| Crystal | Space group | Theory | Result |
|---|---|---|---|
| La<sub>2</sub>Pd<sub>2</sub>Pt<sub>5</sub>Sb | P4/mbm, no. 127 | r2SCAN | computed SOC-corrected band gap 0.00 eV |
| Ti<sub>5</sub>Mn<sub>4</sub> | P-3m1, no. 164 | r2SCAN | μ<sub>0M</sub> 0.29 T; spin polarization of the density of states at the Fermi level -70 % |
| C<sub>6</sub>H<sub>10</sub>GdN<sub>3</sub>O<sub>11</sub>P<sub>2</sub> | C2/c, no. 15 | r2SCAN+rVV10 | occupation n_3p per P atom 1.3; band center ε_3p − E<sub>VBM</sub> of occupied P states -5.24 eV; occupation n_2p per O atom 4.8; band center ε_2p − E<sub>VBM</sub> of occupied O states -3.03 eV; occupation n_2p per N atom 2.6; band center ε_2p − E<sub>VBM</sub> of occupied N states -5.49 eV |
| Ti<sub>2</sub>PtCuGa<sub>2</sub> | P-6m2, no. 187 | r2SCAN | occupation n_4s per Ga atom 1.2; occupied Ga 4s band centre relative to E<sub>F</sub> -7.20 eV; occupation n_4p per Ga atom 2.7; occupied Ga 4p band centre relative to E<sub>F</sub> -3.30 eV |
| YSc<sub>5</sub>Ni<sub>6</sub> | Cmmm, no. 65 | r2SCAN | small-sphere absorption in water over the 400–700 nm range 21 μm²/μm³; small-sphere absorption in water over the 700–1350 nm range 8.8 μm²/μm³ |
| Gd<sub>3</sub>TaO<sub>7</sub> | C222<sub>1</sub>, no. 20 | HSE06 | computed smallest valence-to-conduction band separation at the same k-point 5.36 eV; computed SOC-corrected band gap 5.02 eV |
| KMg<sub>3</sub>Pd(AsO<sub>4</sub>)<sub>3</sub> | C2/c, no. 15 | r2SCAN | hole effective mass along the c axis 0.59 m0 |
| Ti<sub>3</sub>Ir<sub>2</sub>Pt | Cmmm, no. 65 | r2SCAN | volume per atom 15 Å³ per atom |
| Fe<sub>2</sub>P<sub>2</sub>O<sub>7</sub> | P2<sub>1</sub>/c, no. 14 | r2SCAN+U shifted to the HSE06 gap | refractive index in the long-wavelength limit 1.73; ion-clamped dielectric constant 2.99; refractive index at 589 nm 1.75; Δn (long-wavelength limit) 0.019; refractive-index anisotropy at 589 nm 0.021; ν<sub>d</sub> 56 |
| Mg<sub>2</sub>Pd<sub>6</sub>P | Immm, no. 71 | r2SCAN | unscreened free-electron (Drude) plasma energy 3.82 eV; minimum unscreened plasma energy over polarizations 3.54 eV; energy of the lowest plasmon mode 16.52 eV; plasmonic FOM (−Re ε/Im ε) at 633 nm 0.54; α<sub>s</sub> (opaque sample) 39 %; visible light transmission (VLT) through a 10 nm film 37 % |
| V<sub>8</sub>Ga<sub>2</sub>P | C2/m, no. 12 | r2SCAN | (ρλ)_max (worst transport axis) 53.2 ×10⁻¹⁶ Ω m² |
| Ba<sub>2</sub>RhPd<sub>3</sub>As<sub>4</sub> | P-4m2, no. 115 | r2SCAN | real part of the dielectric constant at a wavelength of 633 nm -3.3; imaginary dielectric function ε<sub>2</sub>(633 nm) 8.7 |